Simulation summary

MnPtSb in F-43m, (110) surface, 10.9 Å film by PET-OMat-S (machine-learned potential) → γ_surf 0.99 J/m^2
rutile-type IrO2, (100) facet, 4.5 Å film by PBE → γ_surf 1.76 J/m^2
Al3Ga2As5 in Imm2, (100) facet, 8.1 Å film by SevenNet-0 (machine-learned potential) → γ_surf 0.57 J/m^2
rutile SnO2 in P42/mnm, (001) surface, 6.4 Å film by SevenNet-l3i5 (machine-learned potential) → γ_surf 1.61 J/m^2